Compound	Space group	Theory	Result
VOF$_{3}$	P4$_{1}$	r2SCAN meta-GGA	hole eff. mass (ab plane) 10 m_0; effective hole mass along the crystallographic c axis 5.0 m_0
rubidium potassium gold iodide (RbKAuI)	R3m	r²SCAN+rVV10	hole eff. mass (ab plane) 2.1 m_0
potassium sodium iron chloride (K$_{3}$Na$_{3}$FeCl$_{8}$)	C2/m	r²SCAN+U+rVV10	m$_{h}$* at 24° from [101] 47 m_0
Fr$_{3}$B$_{12}$H$_{12}$At	R$\bar{3}$m	r2SCAN meta-GGA	hole eff. mass (ab plane) 1.1 m_0; effective hole mass along the crystallographic c axis 1.4 m_0